Computed values

MgO (#225), Re atom occupying a Mg lattice site (Re_Mg), charge +2, spin 3/2, about Oh symmetry, nucleus: Re with 6 O at 2.04 Å, part of the defect and with the most spin
functional: DD-PBE0 on HSE06 geometries
remark: transition-metal guests' couplings missed their lab check; the orbital term is left out, and may be large
anisotropic ¹⁸⁷Re hyperfine constant b (A∥ = a + 2b): 0.00 MHz

antiferrodistortive SrTiO3, Re atom occupying a Ti lattice site (Re_Ti), charge 0, spin 3/2, about C4h symmetry, nucleus: Re with 6 O at 1.99 Å, part of the defect and with the most spin
functional: r2SCAN on HSE06 geometries
remark: transition-metal guests' couplings missed their lab check; some of the distortion may be the host's own; the orbital term is left out, and may be large
anisotropic ¹⁸⁷Re hyperfine constant b (A∥ = a + 2b): -0.15 MHz

α-quartz SiO2, Re atom occupying a Si lattice site (Re_Si), charge +2, spin 1/2, about C2 symmetry, nucleus: Re with 4 O at 1.77 Å, part of the defect and with the most spin
functional: DD-PBE0 on HSE06 geometries
remark: transition-metal guests' couplings missed their lab check; the orbital term is left out, and may be large
anisotropic ¹⁸⁷Re hyperfine constant b (A∥ = a + 2b): 188 MHz